DFT results

In (space group Fm-3m) by RPBE → density of states within about 0.2 eV of the Fermi energy 0.495 states/eV per atom, second-order elastic constant C11 27.21 GPa, second-order elastic constant C12 27.66 GPa, second-order elastic constant C44 5.20 GPa
Ta2NbVC3 (space group R3m), at 15 GPa by GGA-PBEsol → density of states within about 0.2 eV of the Fermi energy 0.420 states/eV per atom
GdCu (space group Pm3̄m, cubic), at 4 GPa by GGA-PBE (remark: doubtful) → density of states within about 0.2 eV of the Fermi energy 0.841 states/eV per atom, mean magnitude of the group velocity on the Fermi surface 4.481 10⁵ m/s
W₃Re (space group P2/m, monoclinic), +1% biaxial strain in the (001) plane by GGA-PBE → density of states within about 0.2 eV of the Fermi energy 0.733 states/eV per atom, mean magnitude of the group velocity on the Fermi surface 5.880 10⁵ m/s, strain energy 5.130 meV/atom, avg. in-plane stress (+ = tension) 5.171 GPa
Nb₂CuAl (space group Pmmm, orthorhombic), +2% biaxial strain in the (001) plane, other dimensions held by GGA-PBEsol → density of states within about 0.2 eV of the Fermi energy 0.685 states/eV per atom, mean magnitude of the group velocity on the Fermi surface 3.700 10⁵ m/s, strain energy 13.11 meV/atom, avg. in-plane stress (+ = tension) 6.730 GPa
NiCu (space group P6̄m2, hexagonal) by PW91 (remark: doubtful) → density of states within about 0.2 eV of the Fermi energy 0.858 states/eV per atom, spin polarization around the Fermi energy -21.43 %, max. atomic spin moment m_s 0.168 μB
AgSbF₂Br₂ (space group P4mm, tetragonal), +1% biaxial strain in the (001) plane by PBE+D3(BJ) → density of states within about 0.2 eV of the Fermi energy 0.058 states/eV per atom, strain energy 0.405 meV/atom, avg. in-plane stress (+ = tension) 0.283 GPa
ZrTi₂VSi₄ (space group Pmm2, orthorhombic), at 4 GPa by GGA-PBE → density of states within about 0.2 eV of the Fermi energy 0.563 states/eV per atom
ScGaGeO (space group R3̄m, rhombohedral), on the lattice of ScAlGeO by LAK → density of states within about 0.2 eV of the Fermi energy 0.095 states/eV per atom
TiTaNbC₃ (space group I4mm, tetragonal), -0.5% uniaxial strain along [110] by r²SCAN+rVV10 → density of states within about 0.2 eV of the Fermi energy 0.317 states/eV per atom
Cu₂Ga₃Al₃ (space group P4̄m2, tetragonal), on the lattice of Ag2Ga3Al3 by GGA-PBE → density of states within about 0.2 eV of the Fermi energy 0.372 states/eV per atom
AgGaSeTe (space group P6̄m2, hexagonal) by DFT-LDA → density of states within about 0.2 eV of the Fermi energy 0.496 states/eV per atom
PdNiAu2Sn4 (space group P-3m1) by GGA-PBEsol → density of states within about 0.2 eV of the Fermi energy 0.413 states/eV per atom
Ru₃Ni (space group Cmc2₁, orthorhombic), -2% uniaxial strain along [001] by r²SCAN+rVV10 → density of states within about 0.2 eV of the Fermi energy 1.015 states/eV per atom
CuSe (copper(II) selenide) (space group P4/nmm, tetragonal) by PBEsol+D3(BJ) → density of states within about 0.2 eV of the Fermi energy 0.672 states/eV per atom
AuCu₃Sn₄ (space group C2/m, monoclinic) by PW91+SOC → density of states within about 0.2 eV of the Fermi energy 0.320 states/eV per atom
Ag₆SnSb (space group Pmm2, orthorhombic) by DFT-LDA → density of states within about 0.2 eV of the Fermi energy 0.258 states/eV per atom
Ba₂FeCoO₆ (space group Fm3̄m, cubic) by r²SCAN → density of states within about 0.2 eV of the Fermi energy 0.400 states/eV per atom, spin polarization around the Fermi energy -59.81 %, max. atomic spin moment m_s 2.898 μB
Ga₃BIn (space group Pm3̄m, cubic) by GGA-PBEsol → density of states within about 0.2 eV of the Fermi energy 0.460 states/eV per atom
NbWO₅ (space group I4mm, tetragonal), at 4.5 GPa by GGA-PBEsol → density of states within about 0.2 eV of the Fermi energy 0.261 states/eV per atom
γ-TiFeH₂ (space group Cmmm, orthorhombic), started as P2/m by GGA-PBE (remark: not the ground state) → density of states within about 0.2 eV of the Fermi energy 0.673 states/eV per atom, spin polarization around the Fermi energy -8.18 %, max. atomic spin moment m_s 0.456 μB, energy per atom referenced to the Cmmm structure 0.05 meV/atom
CeYCo₄Si₄ (space group C2/m, monoclinic) by rVV10 (remark: doubtful) → density of states within about 0.2 eV of the Fermi energy 0.793 states/eV per atom
In₂GaSbAs₄ (space group I4̄, tetragonal) by rev-vdW-DF2 → density of states within about 0.2 eV of the Fermi energy 0.271 states/eV per atom
SbGaSe₂Te (space group Cm, monoclinic), +3.6% uniaxial strain along [001], other dimensions held by PBE+D3(BJ) (remark: doubtful) → density of states within about 0.2 eV of the Fermi energy 0.151 states/eV per atom
GaBNSb (space group P3m1, trigonal) by rSCAN → density of states within about 0.2 eV of the Fermi energy 0.105 states/eV per atom
AlGa₃Bi₄ (space group P4̄3m, cubic), on the lattice of AlGa3Sb4 by GGA-PBEsol (remark: doubtful) → density of states within about 0.2 eV of the Fermi energy 0.041 states/eV per atom
Cr₃Re (space group P4/mmm, tetragonal) by LDA (VWN) → density of states within about 0.2 eV of the Fermi energy 1.071 states/eV per atom, mean magnitude of the group velocity on the Fermi surface 3.491 10⁵ m/s
PdIn₃ (space group Immm, orthorhombic) by DFT-LDA → density of states within about 0.2 eV of the Fermi energy 0.403 states/eV per atom
MoReS₂Se₂ (space group P6̄m2, hexagonal), +3.6% biaxial strain in the (0001) plane by optB88-vdW → density of states within about 0.2 eV of the Fermi energy 0.636 states/eV per atom
TaW₂Mo₂ (space group Cm, monoclinic), +1.12% shear strain between [010] and [100] by GGA-PBE → density of states within about 0.2 eV of the Fermi energy 0.424 states/eV per atom, strain energy 0.711 meV/atom, stress in shear 1.244 GPa
PtIrSi₂ (space group Pmn2₁, orthorhombic) by r²SCAN → density of states within about 0.2 eV of the Fermi energy 0.123 states/eV per atom
InGaAsSb (space group P3m1, trigonal), +1.6% biaxial strain in the (10-10) plane, other dimensions held by DFT-LDA → density of states within about 0.2 eV of the Fermi energy 0.113 states/eV per atom, avg. in-plane stress (+ = tension) 2.003 GPa